Compound  Symmetry  Functional  Result  experimental value
TiO2-II  Pbcn  DFT (r2SCAN)  crystal density 4.33 g/cm³; formation energy ΔE_cp relative to the most competing phases 8 meV atom⁻¹; E_coh 6.76 eV atom⁻¹  density = 4.37 g/cm³ (srilankite); TiO2 (rutile, P42/mnm): cohesive energy = 6.6 eV per atom
tetragonal CaSiP2  I-42d  hybrid DFT (HSE06)  calculated minimum direct band gap 2.26 eV  -